Q: What does r²SCAN give for Ga8Cu3Ca3 (No. 71)?
A: The D_calc is 5.79 g/cm3, the energy above the convex hull of competing phases is 19 meV/atom, the cohesive energy E_c is 3.32 eV per atom and the D(E_F) is 0.25 per eV per atom.

Q: What does r²SCAN give for Pd7Nb (No. 139)?
A: The D_calc is 11.50 g/cm3, the energy above the convex hull of competing phases is 22 meV/atom, the cohesive energy E_c is 4.68 eV per atom and the D(E_F) is 0.41 per eV per atom.

Q: What does r²SCAN give for Sn6Fe6Lu (No. 191)?
A: The D_calc is 9.01 g/cm3, the energy above the convex hull of competing phases is 59 meV/atom, the cohesive energy E_c is 4.05 eV per atom and the D(E_F) is 0.42 per eV per atom.

Task: estimate the r²SCAN result for Zn3ErP3 (No. 194).
Answer: D_calc 5.67 g/cm3 and energy above the convex hull of competing phases -14 meV/atom

Q: What does r²SCAN+U give for FeCaF5 (No. 14)?
A: The D_calc is 3.19 g/cm3 and the energy above the convex hull of competing phases is 15 meV/atom.
As measured, it has a density of 3.22 g/cm³.

Task: estimate the r²SCAN result for FeB4 (Pnnm).
Answer: D_calc 4.63 g/cm3, energy above the convex hull of competing phases 14 meV/atom, cohesive energy E_c 5.96 eV per atom and D(E_F) 0.29 per eV per atom

Task: estimate the revTPSS result for CaPd2Ga (P63/mmc).
Answer: D_calc 7.07 g/cm3 and D(E_F) 0.41 per eV per atom

Q: What does r²SCAN give for Ti8O2N3 (No. 166)?
A: The D_calc is 5.10 g/cm3, the energy above the convex hull of competing phases is 70 meV/atom, the cohesive energy E_c is 6.23 eV per atom and the D(E_F) is 0.58 per eV per atom.

Task: estimate the r²SCAN result for CuLaSbO (No. 129).
Answer: D_calc 6.87 g/cm3, energy above the convex hull of competing phases 17 meV/atom, cohesive energy E_c 5.14 eV per atom and D(E_F) 0.34 per eV per atom

Task: estimate the r²SCAN result for SrAs2P (No. 2).
Answer: D_calc 4.56 g/cm3, energy above the convex hull of competing phases 24 meV/atom, cohesive energy E_c 3.45 eV per atom and D(E_F) 0.03 per eV per atom

Task: estimate the r²SCAN+U result for BaGd2NiO5 (Immm).
Answer: D_calc 7.73 g/cm3 and energy above the convex hull of competing phases -1 meV/atom

Task: estimate the r²SCAN+rVV10 result for chalcopyrite CuGaTe2 (I-42d).
Answer: D_calc 6.00 g/cm3, energy above the convex hull of competing phases -33 meV/atom and cohesive energy E_c 3.36 eV per atom
In the lab, CuGaTe2 (I-42d) shows a density of 5.99 g/cm³ (chalcopyrite) and a cohesive energy of 3.239 eV per atom (heat of atomization).

Q: What does r²SCAN give for ordered Cd0.75Zn0.25Se (No. 215)?
A: The D_calc is 5.49 g/cm3, the energy above the convex hull of competing phases is 9 meV/atom and the cohesive energy E_c is 2.63 eV per atom.

Q: What does r²SCAN give for PdPr2Si3 (No. 191)?
A: The D_calc is 6.13 g/cm3, the energy above the convex hull of competing phases is -82 meV/atom and the D(E_F) is 0.46 per eV per atom.

Q: What does r²SCAN give for Ti3Al (P63/mmc)?
A: The D_calc is 4.28 g/cm3, the energy above the convex hull of competing phases is -41 meV/atom, the cohesive energy E_c is 4.71 eV per atom and the D(E_F) is 0.53 per eV per atom.
Experiment gives it a density of 4.2 g/cm³.

Task: estimate the r²SCAN result for BiLaSe (No. 129).
Answer: D_calc 7.94 g/cm3, energy above the convex hull of competing phases -61 meV/atom, cohesive energy E_c 4.57 eV per atom and D(E_F) 0.08 per eV per atom